First-principles data

Formula & Symmetry & System & Functional & Remark & Result \\
\hline
Ti3WAl2 & P4/mmm & neutral vacancy on the W sublattice, periodic cell with 24 atoms & SG4 & - & density of states within about 0.4 eV of the Fermi level 0.853 states/eV per atom \\
CuCo2Sn2 & Pmma & Al-on-Sn substitution (6-fold site), 12.5% Al doping & BLYP & - & density of states within about 0.4 eV of the Fermi level 0.715 states/eV per atom; spin polarisation near the Fermi level -9.96 %; net spin moment of the cell 2.078 μB; largest spin moment on one atom 0.346 μB \\
ZrMoZn4 & F-43m & neutral Zn-on-Zr antisite, 24-atom cell & r2SCAN+SOC & - & density of states within about 0.4 eV of the Fermi level 0.648 states/eV per atom \\
Pt2CuAl6 & Immm & neutral Al-on-Cu antisite, 36-atom cell & DFT-LDA & doubtful & density of states within about 0.4 eV of the Fermi level 0.382 states/eV per atom \\